MACE-MPA-0+D3(BJ) (machine-learned potential) predicts that a neutral tellurium self-interstitial in trigonal Te in P3121 (27-atom cell, from the pure elements) (remark: doubtful: it relaxed to a cell whose proportions differ from the given one's by over 8%) has an energy of formation of 2.27 eV.
DFT (LDA) gives the neutral arsenic vacancy (next to 3 Ga and 1 In) in InGa2As3 (indium gallium arsenide) in Cm (30-atom cell, from the pure elements) (remark: doubtful) an energy of formation of 2.97 eV.
revPBE predicts that neutral antisite tellurium on the selenium sublattice (3-fold site) in a sheet of ScSb3Se2Te4 (20-atom cell, from the pure elements) (remark: doubtful: it includes the strain energy of another functional's geometry) has an energy of formation of 0.57 eV.
r2SCAN+rVV10 gives neutral antisite titanium on the molybdenum sublattice in TiMoN2 (titanium molybdenum nitride) in P-6m2 (36-atom cell, from the pure elements) (remark: doubtful: it includes the strain energy of another functional's geometry) an energy of formation of -2.54 eV.
DFT-PBEsol gives the neutral indium vacancy (site 1 of 3) in In3AlPAs3 in P3m1 (32-atom cell, from the pure elements) (remark: doubtful) an energy of formation of 3.03 eV.
PET-OMat-S+D3(BJ) (machine-learned potential) predicts that the neutral sulfur vacancy (site 1 of 7) in W2Mo2SeS7 in Cm (24-atom cell, from the pure elements) has an energy of formation of 3.57 eV.
DFT (LDA) predicts that a neutral Mo vacancy in SnMoS4 in P-6m2 (under +2.4% of biaxial strain in the (0001) plane, 24-atom cell, from the pure elements) (remark: doubtful) has an energy of formation of 5.24 eV.
DFT-PBEsol predicts that a neutral interstitial carbon atom in ordered Zr0.5Ti0.5H2 in C2/m (24-atom cell, from the pure elements) has an energy of formation of 1.61 eV.